First-principles data

With rev-vdW-DF2//r2SCAN+rVV10, we obtain for Mo(CO)6 adsorbed on a full inhibitor layer of butyl(dimethylamino)dimethylsilane (bound by SiMe2(nBu)(NMe2) + H* → SiC6H15* + C2H7N; 2.1 per nm²), less one molecule per cell, on amorphous SiO<sub>2</sub> surface with an OH density of 4.1 nm⁻² (1.45 nm² periodic slab model) (remark: not checked against measurements; one patch of a glass that a learned potential made; the slab has a lower form) a molecular E<sub>ads</sub>, negative for exothermic adsorption of -0.47 eV.
Calculations on the dissociation of adsorbed CH<sub>3</sub>C(CH)OH into adsorbed CH<sub>2</sub>C(CH)OH and H on Pt(111) with r2SCAN+rVV10//rev-vdW-DF2 (remark: the same calculation in rev-vdW-DF2 missed its lab check) yield a reaction barrier measured from the adsorbed reactant of 0.84 eV.
With r2SCAN+rVV10, we obtain for single Ru atom on free-standing ML 1H-MoTe<sub>2</sub> with one empty Te column (remark: not checked against measurements; assumes that the spin changes freely; leaving the opening costs more) a permeation barrier across the sheet, referenced to the landing site of 0.44 eV.
With r²SCAN, we obtain for Cl substituting for Co at the coincidence interface of Si-terminated CoSi2(111) with Ta-terminated WC-type TaN(0001) (solute on an Co site, 1.5 Å from the interface, 0.86 nm²/solute, 7:12 matched surface cells, rotated 10.9°, TaN strained by -2.2%/-2.2%) (remark: not checked against measurements; an idealized interface, with no sites tried inside the TaN) an impurity segregation energy with respect to a substitutional lattice site in bulk CoSi<sub>2</sub> (negative if bound) of 0.75 eV.
With r²SCAN, we obtain for an In atom (bonded to 5 O; 3.55 Å from the defect) at interstitial H (charge -1; as H on metal; nearest metals Zn at 1.7 Å, In at 1.9 Å, Zn at 2.6 Å, Zn at 3.4 Å and Ga at 3.4 Å) in non-crystalline InGaZnO<sub>4</sub> (remark: such values missed their lab check, which had only other elements; a learned potential made the glass; usually not the lowest form at this charge) a ¹¹⁵In C_Q of 123 MHz and an asymmetry η<sub>Q</sub> of the quadrupole coupling tensor of 0.74.
Calculations on the dissociation of adsorbed SiCl<sub>2</sub>F<sub>2</sub> into adsorbed SiCl<sub>2</sub>F and adsorbed F on the Ru/Si-terminated (110) surface of CsCl-type RuSi with optB88-vdW//rev-vdW-DF2 (remark: not checked against measurements) yield an energy of reaction with all species adsorbed separately of -0.64 eV.
With r2SCAN+rVV10, we obtain for an unsupported 4-cation-layer (011) slab cleaved from ferroelectric o-ZrO<sub>2</sub> (Pca21) (P ∥ c, OH⁻(ads) on the P+ face and H⁺(ads) on the P− face, 1 of each per 38 Å² cell) (remark: not checked against measurements) a separation of cation layers 1 and 2 (layer 1 at the face with positive polarization charge) of 1.350 Å, a separation of cation layers 2 and 3 (layer 1 at the face with positive polarization charge) of 2.068 Å and a separation of cation layers 3 and 4 (layer 1 at the face with positive polarization charge) of 1.550 Å.
Calculations on cubic metallic silver (Ag) [#225] (fully relaxed (001)[100] shear deformation) with r²SCAN yield a length of the most stretched Ag–Ag bond at 11.4% shear strain of 3.163 Å, a length of the most stretched Ag–Ag bond at 12.2% shear strain of 3.194 Å and a length of the most stretched Ag–Ag bond at 14% shear strain of 3.265 Å.
With r2SCAN+rVV10 on rev-vdW-DF2 geometries, we obtain for an ordered monolayer of the carboxylic acid C12H24O3 (R-COOH → RCOO* + ½ H2, R = 11-hydroxyundecyl) on bare Mo(110) (4.77 molecules per nm², 1 per cell) (remark: not checked against measurements) a work function Φ of the uncoated substrate of 4.76 eV.
Calculations on gaseous HOSiH2OSiH2OSiH2Cl with ωB97X-D3(BJ) yield a dipole moment μ of 1.34 D.
Calculations on a Si dangling bond (backed by three Si, a model of the Pb1 centre) near the interface of Si<sub>4</sub>O<sub>5</sub>N<sub>2</sub> on (001) silicon (1.0 Å into the Si from interface 2, total charge 0, reaction: Si-H + HF → Si-F + H2) with HSE06 + transition-state theory with a kT/h prefactor (remark: one path at one site in one model; not checked against measurements) yield a log10 of the forward rate constant (s⁻¹) from the ZPE-corrected barrier at 125 °C of -3.4, a log10 of the forward rate constant (s⁻¹) from the ZPE-corrected barrier at 400 °C of 3.5, a zero-point-corrected log10 of the reverse reaction rate in s⁻¹ at 125 °C of -9.7 and a zero-point-corrected log10 of the reverse reaction rate in s⁻¹ at 400 °C of -0.2.
Calculations on gaseous CoCp(C2H4)2 (name: (cyclopentadienyl)bis(ethylene)cobalt) with B2GP-PLYP-D3(BJ)//ωB97X-D3(BJ) (remark: not checked against measurements; the double hybrid and the other functionals disagree) yield an AEA of -1.48 eV and an anion VDE of -0.07 eV.
With DD-RSH-CAM, we obtain for Ti on In's site in In3AlAs4 [P-43m] (an ordered alloy) (remark: spin-orbit coupling matters here, and is left out; less sure for a partly filled d or f shell; this method missed its lab check) a charge-state transition level (+/0) referenced to the VBM of 0.17 eV and a charge-state transition level (+/0) under the CBM of 0.98 eV.
With r²SCAN, we obtain for tantalum on a ruthenium site at an antiphase domain boundary lying on (112) in cubic ruthenium monoaluminide (RuAl) [#221] (R = 1/2[11-1], after in-plane sliding away from the ideal structure) (remark: not checked against measurements) a ΔE<sub>seg</sub> (site adjacent to the fault plane, nearest position, negative = segregation favored) of -0.978 eV.
With harmonic transition-state theory on r2SCAN+rVV10//rev-vdW-DF2, we obtain for CH<sub>3</sub>CCH(ads) → CH<sub>3</sub>CC(ads) + H(ads) on CoAl(110) with mixed Al/Co termination (remark: the same calculation in rev-vdW-DF2 missed its lab check on barriers; the slab's lower magnetic state isn't used) a base-10 logarithm of the forward reaction rate constant in s⁻¹ at 200 °C of 3.9, a base-10 logarithm of the forward reaction rate constant in s⁻¹ at 300 °C of 5.7, a base-10 logarithm of the forward reaction rate constant in s⁻¹ at 400 °C of 7.0, a log10 of the reverse reaction rate per site in s⁻¹ at unit coverages and 300 °C of 5.0 and a log10 of the reaction probability per gas-surface collision at 300 °C of 0.0.
With ωB97M-V//ωB97X-D3(BJ), we obtain for gaseous PtCl(CO)⁺ (singlet, cation of: carbonylchloroplatinum) a singlet–triplet electronic energy gap (E<sub>T</sub> − E<sub>S</sub>) of 0.38 eV.
Calculations on interstitial Mn in 4H-SiC [P63mc] with r²SCAN (remark: a lower state may be missing) yield a N<sub>unpaired</sub> (q = +2) of 1, a N<sub>unpaired</sub> (q = +1) of 0.0, a N<sub>unpaired</sub> (q = 0) of 3, a N<sub>unpaired</sub> (q = -1) of 2, a Mn local moment for q = +2 (PAW sphere) of 0.90 μB and a Mn local moment for q = 0 (PAW sphere) of 2.17 μB.
Calculations on Co(CO) adsorbed on the Si-precovered (13.7 nm⁻²), Co/Si-terminated (100) surface of CoSi (periodic surface cell of 1.17 square nanometres) with r2SCAN+rVV10//rev-vdW-DF2 (remark: the same calculation in rev-vdW-DF2 missed its lab check on clean surfaces; the slab's lower magnetic state isn't used) yield a reaction energy to form it from solid cobalt and gaseous CH<sub>4</sub>, H<sub>2</sub>O and H<sub>2</sub> of 0.98 eV.
With r2SCAN + T-matrix and Boltzmann transport, we obtain for an As-on-O substitution in zinc monoxide (ZnO) (direction-averaged, q = -1, n<sub>def</sub> = 1e20 cm⁻³, carrier-phonon scattering not included) (remark: this method missed its lab check on dopants that give free carriers; the defect's scattering is probably a little low) a κ<sub>L</sub> (300 K, defect IFC perturbation only) of 32.0 W/mK.
Calculations on a Ge-on-Ga substitution adjacent to the F interstitial in gallium mononitride (GaN) (charge 0, atom: Ge with 4 N at 1.92 to 1.94 Å and 1 F at 1.95 Å, part of the defect) with r2SCAN ΔSCF (remark: such values missed their lab check) yield a Ge 2p binding energy minus that of germanium substituting for gallium in charge state +1 of -0.49 eV, an initial-state contribution to the Ge 2p core-level shift relative to substitutional Ge on the Ga site in charge state +1 of -0.54 eV and a final-state relaxation contribution to the Ge 2p BE shift (reference: Ge on the Ga sublattice at charge +1) of 0.05 eV.
With r2SCAN-D4//ωB97X-D3(BJ), we obtain for the gas-phase dissociative ionization e⁻ + BMe(OH)2 → B(OH)2 + CH3⁺ + 2 e⁻ (remark: not checked against measurements) a minimum energy thermochemically required for the reaction at 0 K of 14.30 eV.
With transition-state theory on ωB97M-V//r2SCAN+rVV10, we obtain for MoO2Cl2 adsorbed on a full inhibitor layer of acetic acid (bound by AcOH + OH* → C2H3O2* + H2O; 6.7 per nm²) on amorphous HfO2 with 6.7 OH per nm² (1.19 nm² cell, gas at 10 Pa) (remark: not checked against measurements; one patch of a glass that a learned potential made; with estimated vibrations) a lg θ<sub>eq</sub> for molecular adsorption at 400 °C, with no reactions considered of -5.9.
With rev-vdW-DF2, we obtain for epitaxial Mo strained to the in-plane lattice of Pd(100) (remark: the same calculation in r2SCAN+rVV10 missed its lab check on wetting) a ΔE per atom for adding monolayer 1 from unstrained bulk metal (< 0 for wetting) of 0.75 eV, a film growth energy per atom for monolayer 2, referenced to the relaxed bulk metal of -0.06 eV, a film growth energy per atom for monolayer 3, referenced to the relaxed bulk metal of 0.48 eV, a formation energy of the first monolayer per unit area, from the bulk metal and the bare substrate of 1.58 J m⁻², a −E<sub>ads</sub> per atom for the first monolayer, relative to free atoms (positive = bound) of 6.01 eV and an energy per atom to bury the first monolayer beneath the top substrate layer of -1.26 eV.
With transition-state theory on r2SCAN+rVV10, we obtain for the reaction N-H* + SiH3Me → N-SiH2Me* + H2 (SiH3Me = methylsilane) on amorphous Si<sub>3</sub>N<sub>4</sub> surface with 4.3 NH<sub>2</sub> nm⁻² and 4.3 NH nm⁻² (1.16 nm² supercell, gas pressure 10 Pa) (remark: this method missed its lab check on sticking probabilities; its edge-sharing tetrahedra may be unusually reactive; one patch of a glass that a learned potential made; the slab has a lower form) an Arrhenius activation energy at 250 °C, relative to the adsorbed state of 1.29 eV, a log10 of the forward prefactor in s⁻¹ at 250 °C, with the adsorbed state as the initial state of 10.6, a log10 of the first-order rate constant for reaction of the adsorbed species, in s⁻¹, at 250 °C of -1.9, a common logarithm of the rate coefficient for the reverse process (per second) at 250 °C of -8.4 and a log10 of the reactive uptake coefficient at 250 °C of -14.8.